Simulation summary

AgHgSbSe2 (P21/m, no. 11) | r2SCAN + SOC (remark: The undoped crystal's own electrons and holes change the coefficient by 10 μV/K or more up to 10¹⁸ per cm³ at 300 K, up to 10¹⁹ at 600 K and up to 10²⁰ at 900 K, and the second set's often at heavier doping and lower temperature too. Those values, of which some even have their sign reversed, hang on the gap, and on giving electrons and holes the same relaxation time. r2SCAN usually makes a gap too narrow. HSE06 gives these bands a gap of 0.33 eV) | Seebeck coefficient S of the undoped material in its most conductive direction at 300 K: -393 μV K⁻¹ | Seebeck coefficient S of the undoped material in its most conductive direction at 600 K: -279 μV K⁻¹ | Seebeck coefficient S of the undoped material in its most conductive direction at 900 K: -203 μV K⁻¹ | zero-doping Seebeck coefficient at 300 K in the second most conductive principal direction: 277 μV K⁻¹ | zero-doping Seebeck coefficient at 600 K in the second most conductive principal direction: 197 μV K⁻¹ | zero-doping Seebeck coefficient at 900 K in the second most conductive principal direction: 168 μV K⁻¹